When an In atom (bonded to 6 O; 2.83 Å from the defect) at an O vacancy holding two H (charge +2; as one H on metal and a hydroxyl; the missing O was bonded to 1 In, 1 Ga and 2 Zn; nearest metals Ga at 1.9 Å, Zn at 2.1 Å, Zn at 2.5 Å, In at 2.6 Å and Ga at 3.5 Å) in amorphous phase of InGaZnO4 (3 K/ps quench) is calculated with LAK on r²SCAN geometries (remark: such values missed their lab check, which had only other elements; a learned potential made the glass; includes a lasting rearrangement of the glass), the C_Q(¹¹⁵In) is 95 MHz.
We ran HSE06 on r²SCAN geometries on an O atom (bonded to 3 In and 1 Zn; 2.48 Å from the defect) at interstitial H (charge +1; as a hydroxyl; nearest metals In at 2.5 Å, In at 2.7 Å, In at 2.7 Å, In at 2.7 Å and Zn at 2.7 Å) in amorphous In-Ga-Zn oxide (In:Ga:Zn = 2:2:1) (remark: such values missed their lab check; a learned potential made the glass; includes a lasting rearrangement of the glass) and found that its electric quadrupole coupling constant C_Q of the O-17 nucleus is 1.54 MHz.
When the gas-phase electron-impact dissociative ionization e + TaFCl → TaCl⁺ + F + 2e is calculated with B2GP-PLYP-D3(BJ)//ωB97X-D3(BJ) (remark: not checked against measurements; a ground state's spin is unsure), the Eth (thermochemical, 0 K) is 14.09 eV.
When the gas-phase dissociation Zn(OH)2 → Zn(OH) + OH is calculated with B2GP-PLYP-D3(BJ)//ωB97X-D3(BJ) (remark: not checked against measurements), the bond dissociation energy at 0 K is 4.18 eV.
We ran ωB97X-D3(BJ) on gaseous Ga(NH2)3 (name: triamidogallium) and found that its zero point energy (ZPE) is 2.069 eV.
When silver in an interstitial position (Ag_i) in 4H-silicon carbide [P63mc, #186] (net spin moment: 1 μB for charge 0, 0 μB for charge -1, metastable defect configuration for charge 0) is calculated with HSE06 hybrid DFT (remark: one charge is never the lowest (negative U); such energies were too low in their lab check), the Eem^vert (e⁻ capture, initial q = 0) is 0.66 eV, the optical ionization energy (vertical) for electron detrapping from charge -1 is 1.49 eV, the vertical photoluminescence energy for hole capture at charge -1 is 1.65 eV and the vertical hole photoionization energy of the defect in charge state 0 is 2.49 eV.
When interstitial Mo in ZrO2 [P42/nmc] (in the growth that favours it most, with chemical potentials relative to the elements of 0 eV for Mo) is calculated with r²SCAN with HSE06 band edges (remark: a lower state may be missing; an unsure finite-size correction; not checked against measurements), the E_form at the VBM (q = +6) is -13.22 eV, the E_form at the VBM (q = +4) is -8.49 eV and the E_form at the VBM (q = +3) is -6.09 eV.
When a carbon atom occupying an arsenic lattice site (C_As) in CuAu-I ordered In0.5Ga0.5As [P-4m2, #115] (ordered alloy, lowest-energy configuration for each charge state) is calculated with r2SCAN meta-GGA (remark: not checked against measurements), the charge-state -1 relaxation volume, Fermi level pinned to the valence band edge is -29.6 Å³, the V_rel (q = -1, EF = CBM) is -45.0 Å³, the formation energy shift per percent of tensile biaxial (001) strain, q = -1, at EF = EV is 153 meV/%, the formation energy change per unit tensile strain under uniaxial stress along [100] (tetragonal axes), lowest value over orientations, q = -1, EF at the valence band maximum is 64 meV/% and the max. dE_f/dε over orientations (uniaxial stress ∥ [100], tetragonal cell, tensile ε > 0, q = -1, EF = E_VBM) is 87 meV/%.
When tetragonal (P42/nmc) ZrO2 with La on 6.25% of the cation sites and compensating vacancies on 1.56% of the O sites (clamped to the polar phase's (001) plane at -3% biaxial strain, in its own lowest orientation, one quasi-random Zr30La2O63 cell) is calculated with DFT-LDA (remark: not checked against measurements), the calculated bandgap energy (counting any defect levels) is 3.90 eV.
We ran HSE06 on r²SCAN geometries on an In atom (bonded to 5 O; to 6 O without the defect; 2.59 Å from the defect) at an O vacancy (charge +2; the missing O was bonded to 4 In; nearest metals In at 2.5 Å, In at 2.6 Å, In at 2.6 Å, In at 2.8 Å and In at 3.3 Å) in In2O3 (amorphous) (remark: such values missed their lab check, which had only other elements; a learned potential made the glass) and found that its C_Q(¹¹⁵In) is 319 MHz.
When a surface Ga atom (bonded to 3 As, and to C of the adsorbate; 0.1 Å below the adsorbate-free surface's top heavy atom) beside reacted ZnEt2 (split into C2H5Zn (on As) and C2H5 (on Ga)) on clean (110)-oriented GaAs surface (areal coverage of 0.74 per square nanometer) is calculated with PBEsol ΔSCF on r²SCAN+rVV10 geometries (remark: its lab check passed, but had no case like this; its calibration, in a metal, may not carry over; other products may be lower), the Ga 2p3/2 XPS binding energy referred to the vacuum level of the surface before adsorption and calibrated to a single measured peak is 1121.34 eV.
When the reaction SiCl(NH2)3(g) + e⁻ → SiCl(NH2)2⁺(g) + NH2(g) + 2e⁻ is calculated with r²SCAN-D4//ωB97X-D3(BJ) (remark: not checked against measurements), the Eth (thermochemical, 0 K) is 10.74 eV.
We ran r²SCAN with HSE06 band edges on a boron atom occupying a silicon lattice site (B_Si) in hafnon (hafnium silicate) (remark: this method missed its lab check) and found that its most positive stable charge state is 1 e and its lowest stable charge state is -1 e.
When a surface Mo atom (bonded to 10 Mo, and to 2 F and N of the adsorbate; 0.1 Å above the adsorbate-free surface's top heavy atom) beside reacted NF3 (split into N (on Mo) and 3 × F (on Mo)) on clean (110) surface of molybdenum (areal coverage of 0.89 per square nanometer) is calculated with PBEsol ΔSCF on r²SCAN+rVV10 geometries (remark: its lab check passed, but had no case like this; other products may be lower), the Mo 3d5/2 binding energy (referenced to the Fermi level, calibrated to one measured line) is 228.13 eV and the ΔEB(Mo 3d5/2) relative to the substrate line is 0.23 eV.
We ran optB88-vdW//rev-vdW-DF2 on CH3CH2I adsorbed on Ir(111) (remark: the same calculation in rev-vdW-DF2 missed its lab check on binding energies) and found that its ΔG of adsorption at 200 °C and a pressure of 10 Pa, harmonic adsorbate model is 0.09 eV, its ΔG of adsorption at 300 °C and a pressure of 10 Pa, harmonic adsorbate model is 0.33 eV and its ΔG of adsorption at 400 °C and a pressure of 10 Pa, harmonic adsorbate model is 0.58 eV.
When the gas-phase dissociative ionization e⁻ + ZrH(NHMe)3 → Zr(NHMe)3⁺ + H + 2 e⁻ is calculated with ωB97M-V//ωB97X-D3(BJ) (remark: not checked against measurements), the Eth (thermochemical, 0 K) is 8.57 eV.
We ran PW6B95-D3(BJ)//ωB97X-D3(BJ) on the abstraction reaction MoI4 + H → MoI3 + HI in the gas phase (remark: the same calculation in ωB97M-V missed its lab check on activation energies; a lower saddle may exist) and found that its transition-state enthalpy relative to the free reactants at 298 K for the quartet pathway is -61.2 kJ mol⁻¹.
When the gas-phase reaction AlH2Et → AlH2 + Et is calculated with PBE0-D3(BJ) (remark: not checked against measurements), the BDE at 298 K is 303.3 kJ mol⁻¹ and the reaction entropy at a temperature of 298 K and a pressure of 1 bar is 164 J/(mol K).
We ran PBE0-D3(BJ)//ωB97X-D3(BJ) on the Ni⁻ + OH channel in DEA to Ni(OH) in the gas phase (remark: not checked against measurements; the double hybrid and the other functionals disagree) and found that its Eth (thermochemical, 0 K) is 2.23 eV.
When an O atom (neighbours Zn at 1.92 Å (which has 4 O), Zn at 2.09 Å (4 O), In at 2.25 Å (6 O), In at 2.36 Å (6 O)) in amorphous indium zinc oxide with an atomic In:Zn ratio of 1:1 (quenched, defect-free, sample ID 1, 1 eV broadening applied, energy calibrant: measured ZnO peak) is calculated with r²SCAN with half a core hole (remark: such values missed their lab check; a learned potential made the glass), the O K-edge onset energy (σ = 0.25 Mb) is 531.18 eV, the center of gravity of the O K-edge absorption from 528 to 548 eV is 538.15 eV, the position of the 1st of 3 absorption peaks at the O K edge is 533.6 eV, the position of the 2nd of 3 oxygen K-edge absorption peaks is 538.9 eV and the O K-edge XANES peak position (peak 3 of 3) is 542.6 eV.
When B1-phase AlN with Cr occupying 16.7% of cation sites (fully relaxed, single Al40Cr8N48 SQS) is calculated with DFT (PBEsol) (remark: the same calculation in HSE06 missed its lab check; an electronic state is unsure), the calculated bandgap energy (counting any defect levels) is 0.42 eV.
We ran rev-vdW-DF2 on r²SCAN+rVV10 geometries on Ti single atom + 2 V_S2 (adjacent columns) in free-standing 1H-MoS2 monolayer (remark: not checked against measurements; leaving the opening costs more) and found that its cross-layer diffusion barrier starting at the landing site is 1.90 eV.
When Al2 C1 Mo3 [P4132, #213] (structure optimized with r2SCAN) is calculated with r²SCAN + Boltzmann transport with a constant relaxation time (remark: this method missed its lab check on Hall coefficients for a constant mean free path), the weak-field ordinary Hall coefficient at 295 K is 12.5 ×10⁻¹⁰ m³/C.
We ran r2SCAN meta-GGA on an O atom (bonded to 1 In and 2 Zn; 2.93 Å from the defect) at interstitial H (charge -1; as a hydroxyl; nearest metals Zn at 2.2 Å, In at 2.4 Å, In at 2.6 Å, In at 2.7 Å and Ga at 3.0 Å) in In-Ga-Zn oxide (amorphous, 3:1:2 metal atomic ratio) (remark: not checked against measurements; a learned potential made the glass; metals trap two of the electrons, and in HSE06 such forms are almost never as stable as charge +1; without the cell's charged background, about 0.2 eV higher per unit of positive charge; with the core hole its sign may differ) and found that its initial-state chemical shift of the O 1s binding energy from its mean in the defect-free film is -0.46 eV and its ΔEB(O 1s, initial state) with respect to the same site in the defect-free cell is 0.00 eV.